Calculated properties

[HSE06] SiO2 layer on the (111) surface of silicon, Si atom (bonded to 3 Si at 2.37 to 2.38 Å; 0.0 Å from the defect's centre; 0.3 Å into the Si from the interface) at a Si dangling bond (backed by three Si, a centre of the Pb family) (charge -1; 0.3 Å into the Si from the interface) in a stack (remark: one small model of the interface): q_Si (IAO, ground state) = -0.27 e
[HSE06] SiO2 on Si0.75Ge0.25(110) strained to Si, Si atom (bonded to 4 O at 1.60 to 1.63 Å; 5.0 Å into the amorphous SiO2 from the interface) in a stack (remark: one small model of the interface): q_Si (IAO, ground state) = 1.86 e
[HSE06] SiO2 on the polar planes of SiC (4H polytype, model 4), Si atom (bonded to 1 O at 1.65 Å and 3 C at 1.87 to 1.91 Å; 0.7 Å into the 4H-SiC from the interface at the Si face (0001) of 4H-SiC) in a stack (remark: one small model of the interface): q_Si (IAO, ground state) = 1.28 e
[HSE06] HfO2/SiO2/Si(110), Si atom (bonded to 3 O at 1.62 to 1.64 Å and 1 Si at 2.36 Å; 1.3 Å from the defect's centre; 2.3 Å into the amorphous SiO2 from the SiO2/HfO2 interface nearest the channel's upper face) at an O vacancy (charge 0; 1.6 Å into the amorphous SiO2 from the SiO2/HfO2 interface nearest the channel's upper face) in a stack (remark: one small model of the interface): q_Si (IAO, ground state) = 1.40 e
[HSE06] SiO2/Si3N4, Si atom (bonded to 3 N at 1.80 to 2.12 Å; 3.4 Å from the defect's centre; 6.3 Å into the amorphous Si3N4 from the interface) at an N vacancy (charge -2; spin moment 1 μB; 4.6 Å into the amorphous Si3N4 from the interface) in a stack (remark: one small model of the interface; atoms move off their sites): q_Si (IAO, ground state) = 0.59 e
[HSE06] a-SiO2 on (010)-oriented β-Ga2O3, Si atom (bonded to 4 O at 1.57 to 1.68 Å; 0.6 Å into the amorphous SiO2 from the interface) in a stack (remark: one small model of the interface): q_Si (IAO, ground state) = 1.79 e
[HSE06] Si4O5N2 on Si(001), Si atom (bonded to 3 Si at 2.35 to 2.45 Å; 2.4 Å from the defect's centre; 3.3 Å into the Si from the interface) at a Si vacancy (charge -1; spin moment 1 μB; 1.8 Å into the Si from the interface) in a stack (remark: one small model of the interface): q_Si (IAO, ground state) = -0.18 e